Computed values

formula & space group & method & result \\
\hline
RbB5O6(OH)4·2H2O & Aea2 & r2SCAN+rVV10 & principal EFG component Vzz at the Rb site 5.30 ×10²¹ V/m²; Rb-site field-gradient asymmetry parameter 0.56; Rb quadrupolar coupling constant CQ (absolute value) 17.1 MHz; highest ν_NQR(Rb) 9.00 MHz \\
La2PdGe3 & Pmm2 & r2SCAN & average Bader charge of La 1.54 e; average Bader charge of Pd -0.91 e; average Bader charge of Ge -0.73 e \\
Mg14NiSn & Amm2 & r2SCAN & ρλ product along the least favorable axis 18.9 ×10⁻¹⁶ Ω m² \\
Ti2Ac2O7 & Cmc21 & r2SCAN & O 2p orbital occupancy per atom 4.8; centre of gravity of the occupied O 2p states with respect to the top of the valence band -1.86 eV \\
NpCsBr6 & P-31c & r2SCAN+U & magnitude of the spin contribution to the neptunium magnetic moment in the presence of SOC 2.30 Bohr magnetons \\
TiUNa2N4 & P2/m & r2SCAN & nearest-neighbour Ti–N distance 2.05 Å; nearest-neighbour U–N distance 2.09 Å; nearest-neighbour Na–N distance 2.52 Å \\
NaAg2CeBr6 & R3 & HSE06 & theoretical bandgap 3.54 eV \\
Al2Au3Sc & P63/mmc & r2SCAN & imaginary dielectric function ε2 (interband only) at 0.5 eV 23; imaginary dielectric function ε2 (interband only) at 0.75 eV 44; imaginary dielectric function ε2 (interband only) at 1 eV 53; imaginary dielectric function ε2 (interband only) at 1.25 eV 46; imaginary dielectric function ε2 (interband only) at 1.5 eV 31; imaginary dielectric function ε2 (interband only) at 2 eV 20 \\
RbCsSiSe3 & C2/m & r2SCAN+rVV10 shifted to the HSE06 gap & direct absorption edge (α = 1 μm⁻¹) 3.58 eV; theoretical onset energy in excess of the band gap Eg 0.51 eV; direct absorption edge (α = 10 μm⁻¹) 4.13 eV; direct contribution to the absorption coefficient at 589 nm 0.00 per μm; photovoltaic efficiency limit of a 0.5 μm film from direct optical transitions 1.0 % \\
Ru3NbTa2 & P4/mmm & r2SCAN & Ta 5d projected DOS at the Fermi level (states/eV per Ta atom) 0.44; Nb 4d projected DOS at the Fermi level (states/eV per Nb atom) 0.79; Ru 4d projected DOS at the Fermi level (states/eV per Ru atom) 0.49 \\
HoNi2Ge2 & I4/mmm & r2SCAN & shear modulus of elasticity 54.1 GPa; elastic modulus (E) 143 GPa; Poisson's ratio ν 0.32; ρ_calc 9.04 g/cm^3; bulk modulus of elasticity 133 GPa; elastic anisotropy index Aᵁ 0.20 \\
ZnAg2Ba2O2Se2 & I4/mmm & r2SCAN & principal EFG component Vzz at the Zn site 13.3 ×10²¹ V/m²; Zn-site field-gradient asymmetry parameter 0.00; Zn quadrupolar coupling constant CQ (absolute value) 39.2 MHz; highest ν_NQR(Zn) 11.8 MHz; principal EFG component Vzz at the O site 8.10 ×10²¹ V/m²; O-site field-gradient asymmetry parameter 0.42 \\
Ca2H3B5O11 & C2 & r2SCAN & r2SCAN Eg w/o SOC 6.18 eV \\
hexagonal tungsten trioxide & P6/mmm & r2SCAN & splitting of the top two valence bands 0.00 eV \\
Pd2La2GeSb & P-6m2 & r2SCAN & stiffness matrix element C11 151 GPa; stiffness matrix element C12 99.8 GPa; stiffness matrix element C13 52.8 GPa; stiffness matrix element C33 105 GPa; stiffness matrix element C44 32.3 GPa \\
Mg2Cu3Al2 & R-3m & r2SCAN & incompressibility 85 GPa \\